{"formula": "gas-phase reaction MgCp2(thf) → MgCp2 + THF", "case": "thf: tetrahydrofuran", "xc": "CCSD(T)//PBE0-D3(BJ)", "remark": "not checked against measurements", "BDE at 298 K [kJ/mol]": 32.3}
{"formula": "the gas-phase reaction GeH3I → GeH2I + H", "xc": "r²SCAN-D4//PBE0-D3(BJ)", "BDE at 298 K [kJ/mol]": 326.1}
{"formula": "the gas-phase reaction PH2(SH) → PH2 + SH", "xc": "r²SCAN-D4//PBE0-D3(BJ)", "remark": "not checked against measurements", "BDE at 298 K [kJ/mol]": 268.6}
{"formula": "gas-phase reaction HfMeCl3 → HfMeCl2 + Cl", "xc": "ωB97M(2)//PBE0-D3(BJ)", "remark": "not checked against measurements", "BDE at 298 K [kJ/mol]": 522.5}
{"formula": "the gas-phase reaction RhCp(CO)(SMe2) → RhCp(CO) + Me2S", "xc": "ωB97M-V//PBE0-D3(BJ)", "remark": "not checked against measurements; a ground state's spin is unsure", "BDE at 298 K [kJ/mol]": 163.9, "ΔG (298 K, 1 bar) [kJ/mol]": 110, "ΔG (500 K, 1 bar) [kJ/mol]": 73, "ΔG (700 K, 1 bar) [kJ/mol]": 35}
{"formula": "gas-phase reaction TiCl3(OtBu) → TiCl2(OtBu) + Cl", "xc": "ωB97M(2)//PBE0-D3(BJ)", "BDE at 298 K [kJ/mol]": 395.9}
{"formula": "gas-phase reaction MnCp(CO)2(OH2) → MnCp(CO)(OH2) + CO", "xc": "CCSD(T)//PBE0-D3(BJ)", "remark": "a ground state's spin is unsure; a large T1 diagnostic", "BDE at 298 K [kJ/mol]": 180.2}
{"formula": "gas-phase reaction Ru(PhEt)(C4H6) → Ru(C4H6) + PhEt", "case": "C4H6: butadiene, PhEt: ethylbenzene", "xc": "PBE0-D3(BJ)", "remark": "not checked against measurements", "BDE at 298 K [kJ/mol]": 301.7, "reaction entropy change at 298 K, 1 bar [J/(mol K)]": 201}
{"formula": "gas-phase reaction Zr(allyl)(NMe2)3 → Zr(NMe2)3 + allyl", "xc": "PBE0-D3(BJ)", "remark": "not checked against measurements", "BDE at 298 K [kJ/mol]": 257.7, "reaction entropy change at 298 K, 1 bar [J/(mol K)]": 175}
{"formula": "gas-phase reaction BHCl2 → BCl2 + H", "xc": "CCSD(T)//PBE0-D3(BJ)", "remark": "not checked against measurements", "BDE at 298 K [kJ/mol]": 437.8}
{"formula": "gas-phase reaction SnMe(NMe2)3 → Sn(NMe2)3 + Me", "xc": "CCSD(T)//PBE0-D3(BJ)", "BDE at 298 K [kJ/mol]": 264.4}
{"formula": "gas-phase reaction SbH2(SiMe3) → SbH2 + SiMe3", "xc": "CCSD(T)//PBE0-D3(BJ)", "BDE at 298 K [kJ/mol]": 256.2}
{"formula": "gas-phase reaction AlHMe2 → AlHMe + Me", "xc": "ωB97M(2)//PBE0-D3(BJ)", "remark": "not checked against measurements", "BDE at 298 K [kJ/mol]": 351.2}
{"formula": "gas-phase reaction Ir(C5Me5)(chd) → Ir(C5Me5) + chd", "case": "chd: 1,3-cyclohexadiene", "xc": "CCSD(T)//PBE0-D3(BJ)", "remark": "not checked against measurements", "BDE at 298 K [kJ/mol]": 461.2}
{"formula": "the gas-phase reaction TiCl3(acac) → TiCl2(acac) + Cl", "case": "acac: acetylacetonato", "xc": "PBE0-D3(BJ)", "BDE at 298 K [kJ/mol]": 288.0, "reaction entropy change at 298 K, 1 bar [J/(mol K)]": 134}
{"formula": "gas-phase reaction Si2H6 → SiH2(SiH3) + H", "xc": "r²SCAN-D4//PBE0-D3(BJ)", "BDE at 298 K [kJ/mol]": 354.0}
{"formula": "the gas-phase reaction AlH3(NCMe) → AlH3 + MeCN", "case": "NCMe: acetonitrile", "xc": "ωB97M-V//PBE0-D3(BJ)", "remark": "this method missed its lab check", "BDE at 298 K [kJ/mol]": 84.1, "ΔG (298 K, 1 bar) [kJ/mol]": 47, "ΔG (500 K, 1 bar) [kJ/mol]": 20, "ΔG (700 K, 1 bar) [kJ/mol]": -6}
{"formula": "gas-phase reaction WBr2 → WBr + Br", "xc": "r²SCAN-D4//PBE0-D3(BJ)", "remark": "a ground state's spin is unsure", "BDE at 298 K [kJ/mol]": 378.2}
{"formula": "the gas-phase reaction Fe(C6H6)(C4H6) → Fe(C4H6) + C6H6", "case": "C4H6: butadiene", "xc": "ωB97M(2)//PBE0-D3(BJ)", "remark": "not checked against measurements; far from the other functionals", "BDE at 298 K [kJ/mol]": 462.6}
{"formula": "gas-phase reaction P(SiMe3)Cl2 → PCl2 + SiMe3", "xc": "ωB97M-V//PBE0-D3(BJ)", "BDE at 298 K [kJ/mol]": 289.8, "ΔG (298 K, 1 bar) [kJ/mol]": 237, "ΔG (500 K, 1 bar) [kJ/mol]": 200, "ΔG (700 K, 1 bar) [kJ/mol]": 163}
{"formula": "gas-phase reaction SbCl2(NHMe) → SbCl2 + NHMe", "xc": "r²SCAN-D4//PBE0-D3(BJ)", "remark": "not checked against measurements", "BDE at 298 K [kJ/mol]": 239.4}
{"formula": "gas-phase reaction ReCp(C2Me2)(CO)2 → ReCp(CO)2 + butyne", "case": "C2Me2: 2-butyne, butyne: 2-butyne", "xc": "PBE0-D3(BJ)", "remark": "not checked against measurements", "BDE at 298 K [kJ/mol]": 217.0, "reaction entropy change at 298 K, 1 bar [J/(mol K)]": 176}
{"formula": "the gas-phase reaction SeMe(OiPr) → SeMe + OiPr", "xc": "CCSD(T)//PBE0-D3(BJ)", "remark": "not checked against measurements", "BDE at 298 K [kJ/mol]": 232.3}
{"formula": "gas-phase reaction InCpCl2 → InCpCl + Cl", "xc": "PBE0-D3(BJ)", "remark": "not checked against measurements", "BDE at 298 K [kJ/mol]": 354.0, "reaction entropy change at 298 K, 1 bar [J/(mol K)]": 140}
{"formula": "gas-phase reaction ZnCl(Me-amd) → Zn(Me-amd) + Cl", "case": "Me-amd: N,N'-dimethylacetamidinato", "xc": "ωB97M(2)//PBE0-D3(BJ)", "BDE at 298 K [kJ/mol]": 453.6}
{"formula": "gas-phase reaction ZrH(NMe2)3 → Zr(NMe2)3 + H", "xc": "ωB97M-V//PBE0-D3(BJ)", "remark": "not checked against measurements", "BDE at 298 K [kJ/mol]": 329.4, "ΔG (298 K, 1 bar) [kJ/mol]": 295, "ΔG (500 K, 1 bar) [kJ/mol]": 272, "ΔG (700 K, 1 bar) [kJ/mol]": 248}
{"formula": "gas-phase reaction La(NHMe)3 → La(NHMe)2 + NHMe", "xc": "PBE0-D3(BJ)", "remark": "not checked against measurements", "BDE at 298 K [kJ/mol]": 343.2, "reaction entropy change at 298 K, 1 bar [J/(mol K)]": 179}
{"formula": "gas-phase reaction ZnMe(OAc) → ZnMe + OAc", "xc": "PBE0-D3(BJ)", "remark": "not checked against measurements", "BDE at 298 K [kJ/mol]": 418.4, "reaction entropy change at 298 K, 1 bar [J/(mol K)]": 153}
{"formula": "the gas-phase reaction GeCl2(CO) → GeCl2 + CO", "xc": "ωB97M-V//PBE0-D3(BJ)", "remark": "not checked against measurements; a ligand is only loosely held", "BDE at 298 K [kJ/mol]": 9.9, "ΔG (298 K, 1 bar) [kJ/mol]": -25, "ΔG (500 K, 1 bar) [kJ/mol]": -50, "ΔG (700 K, 1 bar) [kJ/mol]": -76}
{"formula": "the gas-phase reaction Mg(iBu)2 → Mg(iBu) + iBu", "xc": "PBE0-D3(BJ)", "remark": "not checked against measurements", "BDE at 298 K [kJ/mol]": 229.2, "reaction entropy change at 298 K, 1 bar [J/(mol K)]": 189}
{"formula": "gas-phase reaction Cu(tfac) → Cu + tfac", "case": "tfac: trifluoroacetylacetonato", "xc": "ωB97M-V//PBE0-D3(BJ)", "remark": "not checked against measurements", "BDE at 298 K [kJ/mol]": 346.0, "ΔG (298 K, 1 bar) [kJ/mol]": 303, "ΔG (500 K, 1 bar) [kJ/mol]": 274, "ΔG (700 K, 1 bar) [kJ/mol]": 245}
{"formula": "gas-phase reaction Cu(MeCp)2 → Cu(MeCp) + MeCp", "xc": "r²SCAN-D4//PBE0-D3(BJ)", "remark": "not checked against measurements", "BDE at 298 K [kJ/mol]": 248.8}